Formula  System  Functional  Remark  Activation barrier (from the adsorbed state) [eV]  Transition-state energy (relative to the separated reactants) [eV]  Reverse barrier (from the adsorbed products) [eV]  Overall barrier (largest rise from any state to a later one, desorption included) [eV]
a-SiO₂ with 4.1 F atoms/nm²  etch step (*O)SiF3 + HF(g) + H2O(g) → *OH + H2O(g) + SiF4(g) (HF breaking the last Si-O back bond, with H2O as the proton's relay; once the site has reacted with 1 HF), Si center with bond distances of 1.56, 1.57 and 1.57 Å to F and 1.61 Å to O before reaction, 1.61 Å bond cleaved, 1.45 nm² simulation cell  RPBE//r2SCAN+rVV10  r2SCAN+rVV10 missed its lab check on barriers; one patch of a glass that a learned potential made; one site of one small amorphous model; the saddle may be that of another motion; the surface is metastable, as it has a lower form  0.50  0.36  1.04  0.50